{"formula": "Cl1 N1 Zr1", "case": "I substitutional on Cl in a sheet, 1 in every 8 substituted", "xc": "PBE+D2", "remark": "doubtful: it includes the strain energy of another functional's geometry", "substitution energy [eV]": 0.89}
{"formula": "Al6 S1 Se3 Te2", "case": "As substitutional on Se (site 2 of 2) in a sheet, 1 in every 9 substituted", "xc": "PBE", "remark": "doubtful: it includes the strain energy of another functional's geometry", "substitution energy [eV]": 1.73}
{"formula": "magnesium beryllium zinc selenide (MgBeZn4Se6)", "sg": "P3m1, #156", "case": "Sb substitutional on Zn (site 1 of 4), 1 in every 12 substituted", "xc": "PBEsol", "substitution energy [eV]": 3.05}
{"formula": "Na2CdPb intermetallic", "sg": "F-43m, #216", "case": "Bi substitutional on Cd, 1 in every 8 substituted", "xc": "SCAN", "remark": "doubtful: it includes the strain energy of another functional's geometry", "substitution energy [eV]": 0.52}
{"formula": "barium platinum silicide (BaPtSi3)", "sg": "I4mm, #107", "case": "Ca substitutional on Ba, 1 in every 5 substituted", "xc": "PBEsol", "substitution energy [eV]": 0.03}
{"formula": "La2Al3In", "sg": "Pmm2", "case": "Ge substituting for Al (next to 3 Al), 1 in 12", "xc": "PBE", "remark": "doubtful: it includes the strain energy of another functional's geometry", "substitution energy [eV]": -0.69}
{"formula": "PdTaNbSe6", "sg": "Cm", "case": "Sb substituting for Se (site 1 of 6), 1 in 30", "xc": "r2SCAN+rVV10", "remark": "doubtful: it includes the strain energy of another functional's geometry", "substitution energy [eV]": 1.67}
{"formula": "ordered Ge0.125Si0.875", "sg": "Pm, #6", "case": "N substitutional on Ge, 1 in every 4 substituted", "xc": "PBEsol", "substitution energy [eV]": 0.60}
{"formula": "Hf2ZrSe6", "sg": "P-3m1", "case": "Bi substituting for Zr, 1 in 4", "xc": "MACE-MPA-0+D3(BJ) (machine-learned potential)", "substitution energy [eV]": 3.95}
{"formula": "HfSn2SiO8", "sg": "Cmm2", "case": "Ga substituting for Sn (site 1 of 2), 1 in 8", "xc": "PBEsol", "substitution energy [eV]": 1.18}
{"formula": "titanium nickel silicide (TiNiSi2)", "sg": "Pmmm, #47", "case": "Zn substitutional on Ni, 1 in every 8 substituted", "xc": "LDA", "remark": "doubtful: it includes the strain energy of another functional's geometry", "substitution energy [eV]": 0.79}
{"formula": "Ge2 N4 Si1", "sg": "I-42d, #122", "case": "Sb substitutional on Ge, 1 in every 8 substituted", "xc": "PBEsol", "remark": "doubtful", "substitution energy [eV]": 3.35}